Calculated properties

[DFT-LDA] P42/nmc tetragonal Hf0.5Zr0.5O2, Eu on 12.5% of cation sites, compensating O vacancies on 3.12% of O sites, stress-free, one quasi-random Hf14Zr14Eu4O62 cell (remark: not checked against measurements; the tetragonal cell is distorted, and is tetragonal only on average; nearer to cubic than to tetragonal): smallest pseudocubic lattice constant = 5.077 angstrom, length of the middle pseudocubic axis = 5.087 angstrom, longest edge of the pseudocubic cell = 5.089 angstrom
[r2SCAN meta-GGA] Hf0.5Zr0.5O2 (polar orthorhombic, No. 29) doped with La and Ta on 6.25% and 6.25% of the cation sites respectively, clamped to the polar phase's (001) plane at 0% biaxial strain, in its own lowest orientation, one quasi-random Hf14Zr14La2Ta2O64 cell (remark: not checked against measurements): smallest pseudocubic lattice constant = 5.089 angstrom, length of the middle pseudocubic axis = 5.114 angstrom, longest edge of the pseudocubic cell = 5.291 angstrom
[DFT-LDA] polar orthorhombic (Pca21) ZrO2, clamped to the polar phase's (011) plane at +2% biaxial strain, in its own lowest orientation (remark: not checked against measurements): smallest pseudocubic lattice constant = 5.018 angstrom, length of the middle pseudocubic axis = 5.046 angstrom, longest edge of the pseudocubic cell = 5.318 angstrom
[r2SCAN meta-GGA] monoclinic (P21/c) Hf0.25Zr0.75O2 with Sr on 6.25% of the cation sites and compensating vacancies on 3.12% of the O sites, stress-free, one quasi-random Zr23Hf7Sr2O62 cell (remark: not checked against measurements): smallest pseudocubic lattice constant = 5.149 angstrom, length of the middle pseudocubic axis = 5.257 angstrom, longest edge of the pseudocubic cell = 5.330 angstrom
[r2SCAN meta-GGA] antipolar Pbca phase of HfO2 with Eu substituted on 12.5% of the cation sites and 3.12% of the O sites vacant for charge compensation, stress-free, one quasi-random Hf28Eu4O62 cell (remark: not checked against measurements): smallest pseudocubic lattice constant = 5.068 angstrom, length of the middle pseudocubic axis = 5.136 angstrom, longest edge of the pseudocubic cell = 5.269 angstrom
[r2SCAN meta-GGA] polar Pca2₁ phase of Hf0.5Zr0.5O2 with 6.25 cat.% Sn, clamped to the polar phase's (001) plane at +2% biaxial strain, in its own lowest orientation, one quasi-random Hf15Zr15Sn2O64 cell (remark: not checked against measurements): smallest pseudocubic lattice constant = 5.001 angstrom, length of the middle pseudocubic axis = 5.148 angstrom, longest edge of the pseudocubic cell = 5.381 angstrom
[HSE06 hybrid DFT] Mg/Nb co-doped tetragonal Hf0.5Zr0.5O2 (P42/nmc) with 6.25% Mg and 12.5% Nb on the cation sites, stress-free, one quasi-random Hf13Zr13Nb4Mg2O64 cell (remark: not checked against measurements; the tetragonal cell is distorted, and is tetragonal only on average): smallest pseudocubic lattice constant = 5.049 angstrom, length of the middle pseudocubic axis = 5.069 angstrom, longest edge of the pseudocubic cell = 5.230 angstrom
[r²SCAN+rVV10] monoclinic HfO2, space group P21/c, with Ba on 6.25% and Nb on 12.5% of cation sites, stress-free, one quasi-random Hf26Nb4Ba2O64 cell (remark: not checked against measurements): smallest pseudocubic lattice constant = 5.150 angstrom, length of the middle pseudocubic axis = 5.196 angstrom, longest edge of the pseudocubic cell = 5.294 angstrom